GGA-PBEsol gives a Si(Al) center in hexagonal intermetallic HfCu2Al (#194) (1 in every 8 substituted) a substitution energy of -0.11 eV. optB88-vdW gives As substituting for S (site 1 of 3) in monoclinic Ga2S3 (Cc) (1 in 24) (remark: doubtful: it includes the strain energy of another functional's geometry) a substitution energy of 2.24 eV. N12 predicts that Mg substituting for In (6-fold site) in In3S4 (I41/amd) (1 in 12) (remark: doubtful: it includes the strain energy of another functional's geometry) has a substitution energy of -2.30 eV. r²SCAN predicts that Ga substituting for Mg (site 1 of 2) in Mg2SiO4 (P-3m1) (1 in 12) has a substitution energy of 4.79 eV. vdW-DF2 predicts that Cl substituting for S in Cd4SSe3 (Pmm2) (1 in 4) (remark: doubtful: it includes the strain energy of another functional's geometry) has a substitution energy of -0.25 eV. GGA-PBEsol gives a Na(Zr) center (site 1 of 4) in trigonal zirconium telluride (Zr5Te6) (#164) (1 in every 15 substituted) a substitution energy of 1.71 eV. r²SCAN predicts that an As(Te) center in rhombohedral scandium thallium telluride (ScTlTe2) (#166) (1 in every 14 substituted) has a substitution energy of 1.06 eV. HSE gives a N(Se) center (next to 1 Ga and 3 Ni) in tetragonal nickel gallium selenide (Ni5GaSe8) (#119) (1 in every 16 substituted) a substitution energy of 2.16 eV. r²SCAN gives a Tl(Al) center in cubic intermetallic Y4RhAl (#216) (1 in every 4 substituted) a substitution energy of -0.05 eV. r²SCAN gives a Ge(Si) center in orthorhombic strontium metasilicate (#33) (1 in every 8 substituted) a substitution energy of 3.80 eV. BEEF-vdW gives a Ba(Ca) center in orthorhombic calcium titanium oxide (CaTi2O4) (#63) (1 in every 6 substituted) (remark: doubtful: it includes the strain energy of another functional's geometry) a substitution energy of 1.80 eV. HSE predicts that Hf substituting for La in LaY3O6 (R3) (1 in 4) (remark: doubtful: it includes the strain energy of another functional's geometry) has a substitution energy of 2.15 eV. PET-OMat-S (machine-learned potential) gives Co substituting for Bi (next to 6 Te) in Bi3Te2S (P-3m1) (1 in 18) (remark: doubtful: it includes the strain energy of another functional's geometry) a substitution energy of 1.21 eV. HSE gives an Au(In) center in CuAl2-type In2Ag (1 in every 16 substituted) a substitution energy of 0.14 eV. r2SCAN+SOC gives a Sc(Zr) center in orthorhombic zirconium tantalum carbide (ZrTa3C4) (#47) (1 in every 4 substituted) a substitution energy of -0.22 eV. PET-OMat-S (machine-learned potential) gives a Co(Ir) center (site 2 of 2) in hexagonal intermetallic VCrIr6 (#187) (1 in every 18 substituted) a substitution energy of 0.47 eV. HSE gives a Zr(Ca) center (4-fold site) in triclinic intermetallic Ca5Pd2 (#2) (1 in every 20 substituted) a substitution energy of 0.98 eV. SOGGA gives Cd substituting for Ga in a sheet of BiSb2GaSe6 (1 in 4) (remark: doubtful: it includes the strain energy of another functional's geometry) a substitution energy of 0.09 eV. r²SCAN predicts that a Pd(Co) center in a sheet of cobalt dioxide (1 in every 12 substituted) (remark: doubtful) has a substitution energy of 1.83 eV. r²SCAN gives Sr substituting for Ba in BaMgAg2In2 (C2/m) (1 in 4) a substitution energy of 0.14 eV. PET-OMat-S (machine-learned potential) predicts that Ni substituting for Mo in A15 Mo3Si (Pm-3n) (1 in 24) has a substitution energy of 1.11 eV. r²SCAN gives a Sb(Se) center (next to 4 La and 1 Se) in monoclinic lanthanum diselenide (#12) (1 in every 16 substituted) (remark: doubtful: the cells may differ in a second way, such as a distortion that only some of them made, so their differences needn't come from the stated change) a substitution energy of 2.14 eV. HSE gives Li substituting for Nb in A15 Nb3Pt (Pm-3n) (1 in 24) (remark: doubtful: it includes the strain energy of another functional's geometry) a substitution energy of 0.73 eV. PET-OMat-S (machine-learned potential) gives an In(Si) center (site 5 of 5) in trigonal platinum nickel silicide (PtNi3Si5) (#156) (1 in every 20 substituted) a substitution energy of 1.39 eV. SevenNet-0 (machine-learned potential) gives an In(Zn) center (site 1 of 2) in tetragonal intermetallic Mg8LaZn4 (#139) (1 in every 16 substituted) a substitution energy of -0.13 eV. HSE predicts that Si substituting for Al (site 3 of 3) in In2Al5Sb7 (I-4m2) (1 in 10) (remark: doubtful: it includes the strain energy of another functional's geometry) has a substitution energy of 1.86 eV. GGA-PBEsol predicts that a Pb(Sn) center (site 1 of 3) in monoclinic zinc aluminum tin nitride (Zn3Al2Sn3N8) (#6) (1 in every 6 substituted) has a substitution energy of 1.84 eV. r²SCAN predicts that a S(Se) center in tetragonal lanthanum palladium selenide (LaPd4Se2) (#136) (1 in every 8 substituted) has a substitution energy of -0.07 eV. HSE gives Li substituting for Ni in ScMnNi4 (F-43m) (1 in 16) a substitution energy of 0.78 eV. r²SCAN predicts that a Sn(Pd) center in trigonal intermetallic Pd2In3 (#164) (1 in every 12 substituted) (remark: doubtful) has a substitution energy of 2.29 eV. GGA-PBEsol predicts that a Sc(As) center in cubic silver arsenate (#218) (1 in every 4 substituted) has a substitution energy of -2.91 eV. HSE06+D3(BJ) gives Br substituting for S (site 2 of 4) in Nb2MoVS8 (P-6m2) (1 in 24) a substitution energy of 1.11 eV.